{"compound": "NbAl3", "space_group": "I4/mmm", "system": "D022 structure, in compression along [100], other stresses relaxed", "method": "r2SCAN meta-GGA", "interatomic distance of the most elongated Nb-Al neighbor pair at 0% strain in compression [angstrom]": 2.875, "interatomic distance of the most elongated Nb-Al neighbor pair at 0.8% strain in compression [angstrom]": 2.881, "interatomic distance of the most elongated Nb-Al neighbor pair at 2% strain in compression [angstrom]": 2.890, "interatomic distance of the most elongated Nb-Al neighbor pair at 4% strain in compression [angstrom]": 2.908, "interatomic distance of the most elongated Nb-Al neighbor pair at 6% strain in compression [angstrom]": 2.928, "interatomic distance of the most elongated Nb-Al neighbor pair at 8% strain in compression [angstrom]": 2.952}
{"compound": "amorphous GaZnO_x (Ga/Zn = 1/1)", "system": "O atom (bonded to 1 Ga and 2 Zn at 1.83 to 1.96 Å), non-defective cell, melt-quench realization 5", "method": "r2SCAN with semicore states", "remark": "such values missed their lab check; a learned potential made the glass; the sign means little, as η is near 1", "electric quadrupole coupling constant C_Q of the O-17 nucleus [MHz]": -4.95}